Computed values

wurtzite AlN containing 16.7 at.% indium relative to total cations, (0001)-oriented film at -2% biaxial strain, single Al$_{40}$In$_{8}$N$_{48}$ special quasirandom structure by PBEsol (remark: the same calculation in r2SCAN+rVV10 missed its lab check) → thickness-extensional coupling factor squared, k_t² 3.3 %
AlN (wurtzite), Mg content 8.33% and Si content 8.33% of cation sites, (0001)-oriented film at -2% biaxial strain, single Al$_{40}$Mg$_{4}$Si$_{4}$N$_{48}$ special quasirandom structure by r2SCAN (remark: the same calculation in r2SCAN+rVV10 missed its lab check) → thickness-extensional coupling factor squared, k_t² 3.5 %
wurtzite ZnO with Mg on 16.7% of the cation sites, (0001) film at -2% biaxial strain, one quasi-random Zn40Mg8O48 cell by PBEsol (remark: not checked against measurements) → thickness-extensional coupling factor squared, k_t² 5.2 %
wurtzite GaN containing 8.33 at.% indium relative to total cations, (0001)-oriented film at -3% biaxial strain, single Ga$_{44}$In$_{4}$N$_{48}$ special quasirandom structure by r²SCAN+rVV10 (remark: not checked against measurements) → thickness-extensional coupling factor squared, k_t² 0.7 %
wurtzite GaN with 50% Sc on the cation sublattice, the Sc atoms filling neighboring basal planes in turn, relaxed lattice, Ga$_{24}$Sc$_{24}$N$_{48}$ simulation cell by r2SCAN (remark: not checked against measurements) → thickness-extensional coupling factor squared, k_t² 4.5 %
wurtzite GaN with Mg on 12.5% of the cation sites and Si on 12.5% of the cation sites, stress-free, one quasi-random Ga36Mg6Si6N48 cell by r2SCAN (remark: not checked against measurements) → thickness-extensional coupling factor squared, k_t² 1.9 %
wurtzite AlN containing 50 at.% gallium relative to total cations, fully relaxed Al$_{24}$Ga$_{24}$N$_{48}$ supercell, one special quasi-random structure by r2SCAN (remark: the same calculation in r2SCAN+rVV10 missed its lab check) → thickness-extensional coupling factor squared, k_t² 2.9 %
wurtzite GaN with Zn on 25% of the cation sites and Si on 25% of the cation sites, stress-free, one quasi-random Ga24Zn12Si12N48 cell by PBEsol (remark: not checked against measurements) → thickness-extensional coupling factor squared, k_t² 1.6 %